At the r2SCAN+DMFT at 600 K with no U on the anions, paramagnetic, from the conductivity under 0.5 eV level, scandium tantalum nitride (Sc4TaN5) (space group I4/m) (double counting: following, bands: r2scan, kelvin: 600, wavelength: 633) shows a plasma energy from the DMFT conductivity integrated up to 0.5 eV of 5.23 eV. At the PBEsol+DMFT at 600 K with a fixed double counting, paramagnetic, from the conductivity under 0.5 eV level, FeCoSi2 (space group P21) (double counting: fixed, bands: pbesol, kelvin: 600, wavelength: 5000) shows a plasma energy from the DMFT conductivity integrated up to 0.5 eV of 2.54 eV. At the r2SCAN+DMFT at 600 K with no U on the anions and no 4f levels on trivalent Ce, paramagnetic, from the conductivity under 0.5 eV level, cerium titanium nitride (CeTiN2) (space group C2/m) shows a plasma energy from the DMFT conductivity integrated up to 0.5 eV of 3.00 eV. At the r2SCAN+DMFT at 600 K with J = 0.1 eV and no U on the anions, paramagnetic, from the conductivity under 0.5 eV level, yttrium titanium oxide (YTiO3) (space group Pnma) (j: 0.1, double counting: following, bands: r2scan, kelvin: 600, wavelength: 633) (remark: as a metal, which may be false) shows a plasma energy from the DMFT conductivity integrated up to 0.5 eV of 0.62 eV. According to r2SCAN+DMFT at 600 K with no U on the anions and a fixed double counting, paramagnetic, from the conductivity under 0.5 eV, CsCo2As2 (space group I4/mmm) (double counting: fixed, bands: r2scan, kelvin: 600, wavelength: 5000) has a plasma energy from the DMFT conductivity integrated up to 0.5 eV of 3.04 eV. According to r2SCAN+DMFT at 600 K with a fixed double counting, paramagnetic, from the conductivity under 0.5 eV, cobalt aluminum germanide (Co6Al5Ge) (space group Cmmm) has a plasma energy from the DMFT conductivity integrated up to 0.5 eV of 4.18 eV. At the r2SCAN+DMFT at 600 K with no U on the anions, paramagnetic, from the conductivity under 0.5 eV level, magnesium titanium nitride (Mg7Ti9N16) (space group P2/m) shows a plasma energy from the DMFT conductivity integrated up to 0.5 eV of 2.87 eV. According to r2SCAN+DMFT at 600 K with no U on the anions, paramagnetic, from the conductivity under 0.5 eV, Ni7O8 (space group C2/m) (double counting: following, bands: r2scan, kelvin: 600, wavelength: 633) (remark: as a metal, which may be false) has a plasma energy from the DMFT conductivity integrated up to 0.5 eV of 1.07 eV. At the r2SCAN+DMFT at 600 K with no U on the anions, paramagnetic, from the conductivity under 0.5 eV level, Ni4ScIn6SnO16 (space group P2/m) (double counting: following, bands: r2scan, kelvin: 600, wavelength: 5000) shows a plasma energy from the DMFT conductivity integrated up to 0.5 eV of 2.25 eV. At the r2SCAN+DMFT at 600 K with no U on the anions, paramagnetic, from the conductivity under 0.5 eV level, strontium titanium oxide (Sr2Ti2O5) (space group P4/mmm) (double counting: following, bands: r2scan, kelvin: 600, wavelength: 633) shows a plasma energy from the DMFT conductivity integrated up to 0.5 eV of 2.96 eV. According to r2SCAN+DMFT at 600 K with no U on the anions, paramagnetic, from the conductivity under 0.5 eV, scandium titanium nitride (Sc3Ti4N8) (space group R-3m) (double counting: following, bands: r2scan, kelvin: 600, wavelength: 5000) has a plasma energy from the DMFT conductivity integrated up to 0.5 eV of 3.47 eV. According to r2SCAN+DMFT at 600 K with no U on the anions, paramagnetic, from the conductivity under 0.5 eV, magnesium titanium nitride (MgTi2N3) (space group C2/m) (double counting: following, bands: r2scan, kelvin: 600, wavelength: 633) has a plasma energy from the DMFT conductivity integrated up to 0.5 eV of 4.31 eV.